{"formula": "ScBN2", "sg": "P3m1", "case": "on the lattice of AlBN2", "xc": "LAK", "density of states within about 0.4 eV of the Fermi level [states/eV per atom]": 0.687}
{"formula": "MnAl3", "sg": "P42/mnm", "case": "+1.6% biaxial strain in the (001) plane, other dimensions held", "xc": "MN15-L", "density of states within about 0.4 eV of the Fermi level [states/eV per atom]": 0.493, "spin polarisation near the Fermi level [%]": -47.79, "largest spin moment on one atom [μB]": 2.553}
{"formula": "monoclinic O₈Ru₃V", "sg": "C2/m", "case": "at 5 GPa", "xc": "r²SCAN", "density of states within about 0.4 eV of the Fermi level [states/eV per atom]": 0.580}
{"formula": "orthorhombic C₃TaTi₃", "sg": "Cmcm", "case": "-0.8% biaxial strain in the (010) plane", "xc": "HSEsol+SOC", "density of states within about 0.4 eV of the Fermi level [states/eV per atom]": 0.280}
{"formula": "tetragonal Al₃FeMn₂", "sg": "P4/mmm", "case": "+2% biaxial strain in the (001) plane, other dimensions held", "xc": "GGA-PBEsol", "density of states within about 0.4 eV of the Fermi level [states/eV per atom]": 0.899, "largest spin moment on one atom [μB]": 2.132, "magnetocrystalline anisotropy (positive for an easy axis) [meV/atom]": 0.083, "magnetocrystalline anisotropy per volume (positive for an easy axis) [MJ/m³]": 1.049, "orbital moment of the most magnetic element [μB]": 0.044, "mean in-plane stress, positive in tension [GPa]": 6.858}
{"formula": "trigonal S₃SrY₂", "sg": "P3̄m1", "case": "P-3m1 order with 33% unlike pairs", "xc": "HSE", "density of states within about 0.4 eV of the Fermi level [states/eV per atom]": 0.279}
{"formula": "tetragonal B₄Fe₄PdPt", "sg": "P4/m", "case": "no spin", "xc": "r2SCAN-L", "density of states within about 0.4 eV of the Fermi level [states/eV per atom]": 1.200}
{"formula": "tetragonal FePTa₄", "sg": "P4/mcc", "case": "+2.4% biaxial strain in the (001) plane", "xc": "SOGGA", "density of states within about 0.4 eV of the Fermi level [states/eV per atom]": 0.888}
{"formula": "ZrPtGe", "sg": "Pnma", "xc": "r²SCAN", "density of states within about 0.4 eV of the Fermi level [states/eV per atom]": 0.239, "shear modulus (Hill average) [GPa]": 88.88, "Young's modulus (Hill average) [GPa]": 229.3, "Poisson's ratio (Hill average)": 0.290, "longitudinal speed of sound in a polycrystal [km/s]": 5.091, "transverse speed of sound in a polycrystal [km/s]": 2.768}
{"formula": "orthorhombic Cu₂GeSTe₃Zn", "sg": "Amm2", "xc": "GGA-PBEsol", "density of states within about 0.4 eV of the Fermi level [states/eV per atom]": 0.344, "energy relative to the Cm order [meV/atom]": 27.15}
{"formula": "orthorhombic Co₂Cr", "sg": "Pnma", "xc": "TM", "density of states within about 0.4 eV of the Fermi level [states/eV per atom]": 1.062}
{"formula": "orthorhombic Ba₃CdGa₃Sr₃Zn₂", "sg": "Imm2", "xc": "HSE", "density of states within about 0.4 eV of the Fermi level [states/eV per atom]": 0.650}
{"formula": "monoclinic PtS₈Sn₂Ta", "sg": "P2/m", "xc": "r2SCAN+rVV10", "remark": "doubtful: the average over energy may be far from the value at the Fermi level itself, and can even change the other way", "density of states within about 0.4 eV of the Fermi level [states/eV per atom]": 0.230}
{"formula": "monoclinic Ba₆CaMg₄Sr₅", "sg": "C2/m", "xc": "BEEF-vdW", "density of states within about 0.4 eV of the Fermi level [states/eV per atom]": 1.296}
{"formula": "NbPtAg3Pd", "sg": "Pm", "case": "Pm order", "xc": "r²SCAN", "density of states within about 0.4 eV of the Fermi level [states/eV per atom]": 0.620}
{"formula": "monoclinic CoRhScSi₂", "sg": "C2", "case": "-0.5% uniaxial strain along [100]", "xc": "GGA-PBEsol", "density of states within about 0.4 eV of the Fermi level [states/eV per atom]": 0.509, "energy relative to the unstrained cell [meV/atom]": 0.291, "uniaxial stress, positive in tension [GPa]": -1.384}